DFT results

[DFT-r2SCAN] tetragonal La2AuGaAl6 (P4mm, #99), gold-197 Mössbauer spectra: quadrupolar splitting for Au = 0.03 mm/s
[DFT-r2SCAN] tetragonal Ni2IrSi (P4/mmm, #123), iridium-193 Mössbauer spectra: quadrupolar splitting for Ir = -3.49 mm/s, main component Vzz of the EFG tensor at Ir = -22.6 ×10²¹ V/m², asymmetry parameter of the electric field gradient at Ir = 0.00
[DFT-r2SCAN] Ti3IrTe6 (R-3), 193Ir Mössbauer spectrum: quadrupolar splitting for Ir = -0.52 mm/s, main component Vzz of the EFG tensor at Ir = -3.36 ×10²¹ V/m², asymmetry parameter of the electric field gradient at Ir = 0.00
[DFT-r2SCAN] tetragonal Ti2WAu (P4/mmm, #123), gold-197 Mössbauer spectra: quadrupolar splitting for Au = -2.75 mm/s, main component Vzz of the EFG tensor at Au = -25.9 ×10²¹ V/m², asymmetry parameter of the electric field gradient at Au = 0.00
[DFT-r2SCAN] tetragonal MnRhAu2 (P4/mmm, #123), gold-197 Mössbauer spectra: quadrupolar splitting for Au = 1.27 mm/s, main component Vzz of the EFG tensor at Au = 11.9 ×10²¹ V/m², asymmetry parameter of the electric field gradient at Au = 0.16
[DFT-r2SCAN] tetragonal VFeIr2 (P4/mmm, #123), iridium-193 Mössbauer spectra: quadrupolar splitting for Ir = 1.68 mm/s, main component Vzz of the EFG tensor at Ir = 10.6 ×10²¹ V/m², asymmetry parameter of the electric field gradient at Ir = 0.38
[DFT-r2SCAN] orthorhombic NiRuIr (Ama2, #40), iridium-193 Mössbauer spectra: quadrupolar splitting for Ir = -0.77 mm/s, main component Vzz of the EFG tensor at Ir = -4.88 ×10²¹ V/m², asymmetry parameter of the electric field gradient at Ir = 0.35
[DFT-r2SCAN] tetragonal Zr2Pd2CuAuIn2 (P-4m2, #115), gold-197 Mössbauer spectra: quadrupolar splitting for Au = 0.02 mm/s
[DFT-r2SCAN] RaAuF6 (P-1), 197Au Mössbauer spectrum: quadrupolar splitting for Au = -2.71 mm/s, main component Vzz of the EFG tensor at Au = -25.5 ×10²¹ V/m², asymmetry parameter of the electric field gradient at Au = 0.09
[DFT-r2SCAN] hexagonal SrIr3B2 (P6/mmm, #191), iridium-193 Mössbauer spectra: quadrupolar splitting for Ir = 1.30 mm/s, main component Vzz of the EFG tensor at Ir = 8.26 ×10²¹ V/m², asymmetry parameter of the electric field gradient at Ir = 0.34
[DFT-r2SCAN] ZrRh2IrB (P4/mmm), 193Ir Mössbauer spectrum: quadrupolar splitting for Ir = -2.79 mm/s, main component Vzz of the EFG tensor at Ir = -18.1 ×10²¹ V/m², asymmetry parameter of the electric field gradient at Ir = 0.00
[DFT-r2SCAN] orthorhombic Sr4IrZn3 (Pmm2, #25), iridium-193 Mössbauer spectra: quadrupolar splitting for Ir = 2.15 mm/s, main component Vzz of the EFG tensor at Ir = 12.6 ×10²¹ V/m², asymmetry parameter of the electric field gradient at Ir = 0.81
[DFT-r2SCAN] Ni9IrGa2 (P4/mmm), 193Ir Mössbauer spectrum: quadrupolar splitting for Ir = -0.31 mm/s, main component Vzz of the EFG tensor at Ir = -2.00 ×10²¹ V/m², asymmetry parameter of the electric field gradient at Ir = 0.00
[DFT-r2SCAN] tetragonal La2Pt4AuSn3 (P-4m2, #115), gold-197 Mössbauer spectra: quadrupolar splitting for Au = 1.28 mm/s, main component Vzz of the EFG tensor at Au = 12.0 ×10²¹ V/m², asymmetry parameter of the electric field gradient at Au = 0.00
[DFT-r2SCAN] monoclinic NiIrAs6 (C2/m, #12), iridium-193 Mössbauer spectra: quadrupolar splitting for Ir = -0.53 mm/s, main component Vzz of the EFG tensor at Ir = -3.19 ×10²¹ V/m², asymmetry parameter of the electric field gradient at Ir = 0.71
[DFT-r2SCAN] orthorhombic Sc11Ir4In9 (Cmmm, #65), iridium-193 Mössbauer spectra: quadrupolar splitting for Ir = 4.60 mm/s, main component Vzz of the EFG tensor at Ir = 27.1 ×10²¹ V/m², asymmetry parameter of the electric field gradient at Ir = 0.80